Calculated properties

## reaction Co(Me-amd)2* → Co(CH3NC(CH2)NCH3)(Me-amd)* + H* on Si-terminated CoSi2(111) precovered with 8.1 Cl per nm², 1.49 nm² cell, Me-amd: N,N'-dimethylacetamidinate
r²SCAN+rVV10//rev-vdW-DF2 results
remark: the same calculation in rev-vdW-DF2 missed its lab check on clean surfaces' barriers; the surface itself rearranges; includes a transfer of charge that depends on the cell, and is probably overstated; may be bound too weakly, as this method favours another spin
activation barrier relative to the adsorbed reactant: 2.78 eV

## N2H4* → 2 NH2* step on Mo(321) bearing an adlayer of 12.6 NH/nm², 1.11 nm² cell
rev-vdW-DF2 results
remark: this method missed its lab check on clean surfaces' barriers; the barrier may be too high, as the path starts above the reactants' lowest state
activation barrier relative to the adsorbed reactant: 0.52 eV
reverse activation barrier from the separately adsorbed products: 4.46 eV
change in apparent activation energy relative to the clean surface, both measured from the gas phase: 1.13 eV

## CHOH(ads) → CH(ads) + OH(ads) on NiAl(100) with Al termination
r²SCAN+rVV10//rev-vdW-DF2 results
remark: the same calculation in rev-vdW-DF2 missed its lab check
activation barrier relative to the adsorbed reactant: 0.03 eV

## the reaction CH3CHCH* → CH2CHCH* + H* on Al/Cu-terminated η2-CuAl(001) (axes b < c < a)
RPBE//rev-vdW-DF2 results
activation barrier relative to the adsorbed reactant: 1.22 eV